Relaxed structures from a DFT study of perovskite BaZrO3 with 1 Mg for Ba in 8 formula units; stress-free

They can include metastable forms, forms that only their symmetry keeps from distorting, and reference structures, such as a clean host or a free molecule. Many lattices were held, and may come from another functional. Learned potentials proposed many of the starting structures, and made any amorphous part.

A crystal, started in the perovskite structure (Ba7MgZr8O24), loosely relaxed in PBEsol with the lattice free:
{"group": "P4mm", "cell": {"a": 8.347, "c": 8.363}, "sites": [["Ba", "1a", 0, 0, 0.0276], ["Ba", "1b", 0.5, 0.5, 0.0091], ["Ba", "1b", 0.5, 0.5, 0.489], ["Ba", "2c", 0, 0.5, 0.0087], ["Ba", "2c", 0, 0.5, 0.4982], ["Mg", "1a", 0, 0, 0.6407], ["O", "4d", 0.2395, 0.2395, 0.9938], ["O", "4d", 0.2687, 0.2687, 0.4961], ["O", "4e", 0, 0.2313, 0.7208], ["O", "4e", 0, 0.2596, 0.2465], ["O", "4f", 0.2374, 0.5, 0.7556], ["O", "4f", 0.2537, 0.5, 0.2318], ["Zr", "4d", 0.2489, 0.2489, 0.2532], ["Zr", "4d", 0.2513, 0.2513, 0.7484]]}

A crystal, started in the perovskite structure (Ba7MgZr8O24), relaxed in PBEsol with the lattice free:
{"group": "Amm2", "cell": {"a": 8.275, "b": 11.742, "c": 11.891}, "sites": [["Ba", "2a", 0, 0, 0.5], ["Ba", "2b", 0.5, 0, 0.0131], ["Ba", "2b", 0.5, 0, 0.4967], ["Ba", "4d", 0, 0.2461, 0.2521], ["Ba", "4e", 0.5, 0.2434, 0.2543], ["Mg", "2a", 0, 0, 0.9124], ["O", "2a", 0, 0, 0.261], ["O", "2a", 0, 0, 0.7339], ["O", "2b", 0.5, 0, 0.2695], ["O", "2b", 0.5, 0, 0.7894], ["O", "4d", 0, 0.2319, 0.5293], ["O", "4e", 0.5, 0.2345, 0.9837], ["O", "8f", 0.1961, 0.1164, 0.8872], ["O", "8f", 0.2446, 0.1271, 0.3831], ["O", "8f", 0.2676, 0.1288, 0.1368], ["O", "8f", 0.2783, 0.1268, 0.6338], ["Zr", "4c", 0.2474, 0, 0.2538], ["Zr", "4c", 0.2562, 0, 0.7485], ["Zr", "8f", 0.2453, 0.2442, 0.004]]}

A crystal, started in the perovskite structure (Ba7MgZr8O24), relaxed in r2SCAN+rVV10 with the lattice free:
{"group": "Amm2", "cell": {"a": 8.302, "b": 11.784, "c": 11.925}, "sites": [["Ba", "2a", 0, 0, 0.501], ["Ba", "2b", 0.5, 0, 0.0129], ["Ba", "2b", 0.5, 0, 0.497], ["Ba", "4d", 0, 0.2459, 0.2522], ["Ba", "4e", 0.5, 0.2438, 0.2545], ["Mg", "2a", 0, 0, 0.9125], ["O", "2a", 0, 0, 0.2613], ["O", "2a", 0, 0, 0.7359], ["O", "2b", 0.5, 0, 0.2673], ["O", "2b", 0.5, 0, 0.7874], ["O", "4d", 0, 0.2323, 0.5273], ["O", "4e", 0.5, 0.235, 0.9854], ["O", "8f", 0.197, 0.1159, 0.8876], ["O", "8f", 0.2458, 0.1274, 0.3828], ["O", "8f", 0.2655, 0.1286, 0.1366], ["O", "8f", 0.2758, 0.1266, 0.6338], ["Zr", "4c", 0.2472, 0, 0.2537], ["Zr", "4c", 0.2557, 0, 0.7488], ["Zr", "8f", 0.2451, 0.2441, 0.0042]]}

A crystal, started in the perovskite structure (Ba7MgZr8O24), relaxed in LDA with the lattice free:
{"group": "Amm2", "cell": {"a": 8.212, "b": 11.649, "c": 11.804}, "sites": [["Ba", "2a", 0, 0, 0.5], ["Ba", "2b", 0.5, 0, 0.0135], ["Ba", "2b", 0.5, 0, 0.497], ["Ba", "4d", 0, 0.246, 0.2523], ["Ba", "4e", 0.5, 0.2437, 0.2545], ["Mg", "2a", 0, 0, 0.9118], ["O", "2a", 0, 0, 0.2612], ["O", "2a", 0, 0, 0.733], ["O", "2b", 0.5, 0, 0.2706], ["O", "2b", 0.5, 0, 0.7904], ["O", "4d", 0, 0.2314, 0.53], ["O", "4e", 0.5, 0.2343, 0.9826], ["O", "8f", 0.1947, 0.1162, 0.8869], ["O", "8f", 0.2442, 0.1271, 0.3831], ["O", "8f", 0.2691, 0.1289, 0.1369], ["O", "8f", 0.2792, 0.1271, 0.6335], ["Zr", "4c", 0.2476, 0, 0.254], ["Zr", "4c", 0.2561, 0, 0.7486], ["Zr", "8f", 0.2454, 0.2441, 0.004]]}
